[DFT-PBEsol] the Σ29 (423)[11-2] symmetric tilt grain boundary in diamond-cubic Si (remark: not checked against measurements): grain boundary formation energy = 0.687 J/m²
[a mean-field microkinetic model on RPBE//rev-vdW-DF2 (worse than guessing on published processes)] thermal ALD of Rh on Rh(111) from Rh(acac)3, then N2O, doses: 10 Pa for 2 s then 100 Pa for 10 s, with 5 s purges, acac: acetylacetonate (remark: this model missed its lab check; the model has no sink for the precursor's carbon, so any that stays limits growth; no growth of Rh; that may be false, as this functional puts deposition too far uphill): net Rh growth per cycle at 100 °C = 0.00 atoms/nm², net Rh growth per cycle at 200 °C = 0.00 atoms/nm², net Rh growth per cycle at 300 °C = 0.00 atoms/nm², net Rh growth per cycle at 400 °C = 0.00 atoms/nm²
[LAK on r2SCAN geometries] amorphous In-Ga-Zn oxide (In:Ga:Zn = 4:2:3), In atom (bonded to 6 O; 3.67 Å from the defect) at interstitial H (charge +1; as a hydroxyl; nearest metals Zn at 2.3 Å, In at 2.6 Å, In at 2.6 Å, Zn at 2.6 Å and In at 3.0 Å) (remark: such values missed their lab check, which had only other elements; a learned potential made the glass; the structure isn't a minimum in HSE06; includes a lasting rearrangement of the glass): C_Q(¹¹⁵In) = -222 MHz
[RPBE] B20 CoSi [P213, cubic], Sb at the Si position (remark: a doubtful electronic state; not checked against measurements): V_rel = 10.4 Å^3, strain derivative of the formation energy under tensile biaxial strain in the (001) plane = -163 meV/%, strain derivative of the defect formation energy under uniaxial tension along [100] = -58 meV/%
[r2SCAN+rVV10 on rescaled rev-vdW-DF2 geometries] CoAl(110) slab with one Cu atom substituted at the Co site 0.2 Å below its Al/Co-terminated surface (remark: the same calculation in rev-vdW-DF2 missed its lab check on pure metals; the slab may have a lower magnetic state): Cu-on-Co substitutional formation energy E_form with chemical potentials from the elemental solids (Co ferromagnetic) = -0.27 eV, segregation energy relative to the equivalent site 4.1 Å below the surface (negative if this site is favored) = -1.23 eV
[rev-vdW-DF2//r2SCAN+rVV10] otherwise Cl-covered Si(001)-(2×1) with SB steps (rebonded), reaction H* + H* → H2(g) (recombinative desorption) at two neighbouring rebonded atoms at a step's foot (Ge-H and Ge-H), periodic surface cell, 4.73 nm² (remark: r2SCAN+rVV10 missed its lab check on barriers; a state with two lone dangling bonds may have a lower, spin-polarized form): reaction barrier = 1.32 eV, maximum uphill energy along the full pathway through desorption, from any state to any later one = 1.51 eV
[r2SCAN-D4//ωB97X-D3(BJ)] gas-phase dissociative ionization e⁻ + Bi(NMe2)3 → Bi(NMe2)2 + NMe2⁺ + 2 e⁻ (remark: not checked against measurements; a ground state's spin is unsure; the ion is taken intact, though it has a lower isomer): thermochemical onset at 0 K = 10.33 eV
[r2SCAN+rVV10] hydroxylated bixbyite In2O3(111), with 3.4 bridging OH per nm², after adsorbing 2.3 HCl per nm², 1.78 nm² cell (remark: a rebuilt layer, which a real surface needn't reach; from a provisional projection): ICOHP(H-O), mean for added H bonded to 1 O = -9.00 eV, ICOBI-derived mean bond order of H–O bonds formed by added H having 1 O in the first coordination shell = 0.75